Simulation summary

Formula, Space group, Method, Remark, Enthalpy of formation [eV per atom]
ZrW5N6, P-31m, PET-OMat-S (machine-learned potential), -, -0.46
GeH4, Cmcm, TPSS, doubtful: it includes the strain energy of another functional's geometry, 0.33
LiMgPt4, P-6, PBEsol, -, -0.51
ordered Sn0.125Si0.875C, R3m, SevenNet-l3i5 (machine-learned potential), -, -0.07
Mg3Cu5O8, Pm, LDA, -, -1.51
Co2HfSiGe, Pbcm, PBE, -, -0.57
Hf2Au3Ga3, Amm2, RPBE, -, -0.35
yttrium scandate, P2/m, rSCAN, doubtful: it includes the strain energy of another functional's geometry, -3.81
ordered Ta0.5Nb0.5N, P3m1, PBEsol, -, -0.92
Cr3Mn3Zn2C2, P4mm, r2SCAN+rVV10, doubtful, -0.04
PtNi5Si3, Amm2, PET-OMat-S (machine-learned potential), doubtful: it relaxed to a cell whose proportions differ from the given one's by over 8%, -0.54
Sn4PbGeTe6, C2/m, PBE, doubtful: it includes the strain energy of another functional's geometry, -0.27
WCoCuAl, Pmm2, r2SCAN, -, 0.08
Al5InN4As2, Cm, PBEsol, -, -0.59
In4GaAlAs6, P3m1, r2SCAN, -, -0.41
LuScTa2O8, P2, r2SCAN, doubtful: it includes the strain energy of another functional's geometry, -3.56
Pb2RuSnO6, C2/m, r2SCAN, doubtful: it includes the strain energy of another functional's geometry, -1.39
W2AlC, P63/mmc, PBEsol, -, -0.02
NaAgCl2, P4/mmm, PBE, -, -1.15
BaSrRu2O6, Imm2, PW91, doubtful: it includes the strain energy of another functional's geometry, -2.00
Sc2Ga2Al3N7, Cm, PET-OMAD-S (machine-learned potential), -, -1.17
ordered AlP0.5As0.5, R3m, PBEsol, -, -0.50
Sc2In2BN5, Cm, PET-OMat-S+D3(BJ) (machine-learned potential), -, -0.72
ordered Hf0.5Zr0.5O2, Cmmm, PBE, doubtful: it includes the strain energy of another functional's geometry, -3.48